{"compound": "initially bare Ni(111), after adsorbing 9.6 Cl per nm²", "system": "removal of one surface atom as Ni(g), 0.62 nm² cell", "method": "RPBE//r2SCAN+rVV10", "remark": "not checked against measurements; an upper bound; its electronic state is in doubt", "minimum removal energy over the sites sampled, any ligands coming from the surface [eV]": 4.14}
{"compound": "Sc-doped polar orthorhombic Hf₀.₅Zr₀.₅O₂ (Pca2₁) with Sc on 6.25% of cation sites and charge-compensating vacancies on 1.56% of O sites", "system": "clamped to the polar phase's (001) plane at -3% biaxial strain, in its own lowest orientation, one quasi-random Hf15Zr15Sc2O63 cell", "method": "DFT-LDA", "remark": "not checked against measurements", "minimum pseudocubic lattice parameter [angstrom]": 4.846, "pseudocubic lattice parameter bpc, with apc ≤ bpc ≤ cpc [angstrom]": 5.031, "long-axis lattice parameter of the pseudocubic cell [angstrom]": 5.252}
{"compound": "monoclinic hafnium(IV) oxide", "system": "Hf interstitial (Hfᵢ), net spin 1 μB at charge +3 and 0 μB at charge +2", "method": "HISS + one-dimensional multiphonon theory with HSE06 coupling", "remark": "other routes probably dominate; such values missed their lab check badly, and real capture can be far faster", "direct multiphonon electron capture cross-section at 300 K, charge state +3 [cm²]": 5.1e-17}
{"compound": "intermediate in the aqueous oxidation of the Ge-Ge bond of Ge(OH)3-GeH3 (a cluster model of germanium) by peracetic acid", "system": "3 further explicit waters, etchant at 1 mol/L, multistep oxidation; at this point: adduct", "method": "B3LYP-D4/C-PCM", "germanium–germanium separation along the bond to the leaving group [angstrom]": 2.447}
{"compound": "bare W(110) surface", "system": "H2 adsorbed on a full inhibitor layer of aniline (bound by aniline → C6H6N* + ½ H2; 2.0 per nm²), 1.48 nm² cell", "method": "transition-state theory on r2SCAN+rVV10", "remark": "this method missed its lab check on layers' densities and losses; includes a rearrangement of the surface; the adsorbed molecule has a nearly broken bond", "molecular desorption activation energy from the local Arrhenius slope at 250 °C [eV]": 0.36, "log₁₀ of the Arrhenius prefactor for desorption of the intact molecule, in s⁻¹, at 250 °C": 15.3, "log10 of the rate constant for non-dissociative desorption in s⁻¹ at 150 °C": 11.0, "log10 of the rate constant for non-dissociative desorption in s⁻¹ at 250 °C": 11.8, "log10 of the rate constant for non-dissociative desorption in s⁻¹ at 350 °C": 12.4, "log10 of the rate constant for non-dissociative desorption in s⁻¹ at 450 °C": 12.8}
{"compound": "amorphous SiO₂ with 4.1 OH/nm²", "system": "inhibitor layer of 1-hexyne (bound by BuCCH + H* → C6H11*), 1.45 nm² cell, 0.7 molecules per nm²", "method": "r2SCAN+rVV10", "remark": "one patch of a glass that a learned potential made; the slab has a lower form; this layer may not form", "average C-O bond length to the surface [angstrom]": 1.38, "mean Q_Bader of a molecule's largest adsorbed fragment [e]": 0.65, "dipole moment change per cell with respect to the uninhibited surface (positive end outward = positive) [e Å]": -0.08}
{"compound": "cubic strontium titanium trioxide", "system": "N interstitial (Nᵢ)", "method": "r2SCAN meta-GGA", "remark": "this charge state isn't settled", "QTAIM charge of the N atom with the defect in the +3 charge state [e]": 0.42, "QTAIM charge of the N atom with the defect in the +2 charge state [e]": 0.13, "QTAIM charge of the N atom with the defect in the 0 charge state [e]": -0.47, "QTAIM charge of the N atom with the defect in the -1 charge state [e]": -0.82}
{"compound": "Y-doped polar orthorhombic ZrO₂ (Pca2₁) with Y on 6.25% of cation sites and charge-compensating vacancies on 1.56% of O sites", "system": "(001) film at 0% biaxial strain, one quasi-random Zr30Y2O63 cell", "method": "r2SCAN meta-GGA", "remark": "not checked against measurements", "a-axis length [angstrom]": 5.296, "lattice constant b [angstrom]": 5.088, "c-axis lattice parameter [angstrom]": 5.126}
{"compound": "amorphous In-Ga-Zn oxide (In:Ga:Zn = 3:1:1)", "system": "Zn atom (bonded to 4 O at 1.95 to 2.09 Å), defect-free, quenched sample 4", "method": "HSE06 on r2SCAN geometries", "remark": "such values missed their lab check; a learned potential made the glass", "QCC C_Q for Zn-67 [MHz]": 20.4}
{"compound": "InN (indium mononitride)", "space_group": "P6₃mc", "system": "I1 stacking fault on (0001), under 3% compressive strain along the plane's normal, counting the work against that constant stress", "method": "LDA on r2SCAN geometries", "remark": "not checked against measurements", "planar fault energy [mJ/m²]": 48.3}
{"compound": "clean Cu₂O(111) surface", "system": "ordered monolayer of the thiol C6HF5S (R-SH → RS* + H*, R = pentafluorophenyl, H* on a surface anion), 3.23 molecules per nm², 2 per cell", "method": "rev-vdW-DF2", "remark": "this kind of calculation missed its lab check; such tilts were far too large; a non-stoichiometric surface may be more stable; the molecules pull a cation off the surface, and may etch it", "mean chain tilt from the substrate normal [degrees]": 46}
{"compound": "reaction Ru(tmm)(CO)3* → Ru(CO)3* + tmm* on Ru(0001) precovered with 7.5 NH per nm²", "system": "1.59 nm² cell, tmm: trimethylenemethane", "method": "RPBE//rev-vdW-DF2", "remark": "the barrier may be too high, as the path starts above the reactants' lowest state; DFT didn't follow the whole path; the reactant is unbound in this method, so this means little", "ETS − EIS, with the adsorbed reactant as initial state [eV]": 1.55}
{"compound": "aqueous half-reaction [Co(C2H3O2)(H2O)5]²⁺ + e⁻ ⇌ [Co(C2H3O2)(H2O)5]⁺", "system": "ligand, in any protonation state: acetate", "method": "PBE0-D3(BJ)/SMD//B3LYP-D4 with no outer waters and a literature proton hydration energy", "remark": "the same calculation in ωB97M-V/SMD missed its lab check; the method's mean absolute error on like measurements is 0.38 V", "standard potential E° vs. SHE [V]": 2.30}
{"compound": "monoclinic zirconium(IV) oxide", "space_group": "P2₁/c", "system": "Cu interstitial (Cuᵢ)", "method": "DD-RSH-CAM", "nearest-neighbour Cu–O distance, charge state +3 [angstrom]": 1.78, "nearest-neighbour Cu–O distance, charge state +2 [angstrom]": 1.88, "nearest-neighbour Cu–O distance, charge state +1 [angstrom]": 1.93, "nearest-neighbour Cu–O distance, charge state -1 [angstrom]": 1.95}
{"compound": "bare Mo(110) surface", "system": "reaction MoCl5 → MoCl5* (between the inhibitors) at a full inhibitor layer of butanethiol (bound by BuSH → C4H9S* + ½ H2; 5.9 per nm²), 1.54 nm² cell", "method": "r2SCAN+rVV10", "remark": "not checked against measurements; the inhibitors move aside, over an unknown barrier; the top may be a constrained point on the way into the layer", "ΔETS (vs. separated reactants) [eV]": 0.87}
{"compound": "cubic Y2O3", "space_group": "Ia-3", "system": "N on O's site, in its lowest form at each charge", "method": "HSE06 hybrid DFT", "remark": "the supercell may bias an open shell's anisotropy; not checked against measurements", "change in charged-state formation energy at EF = VBM, q = +2, hydrostatic ΔV/V = -1.5% [meV]": 76, "change in charged-state formation energy at EF = VBM, q = +2, hydrostatic ΔV/V = +1.5% [meV]": -80, "formation energy relative to the unstrained crystal at -2% biaxial strain in the (001) plane, most stable orientation, defect charge +2, Fermi energy at the valence band edge [meV]": -86, "formation energy relative to the unstrained crystal at +2% biaxial strain in the (001) plane, most stable orientation, defect charge +2, Fermi energy at the valence band edge [meV]": -148, "ΔE_form (-1% strain, uniaxial stress ∥ [110], q = +2, EF at VBM, most stable orientation) [meV]": -45, "ΔE_form (+1% strain, uniaxial stress ∥ [110], q = +2, EF at VBM, most stable orientation) [meV]": -45}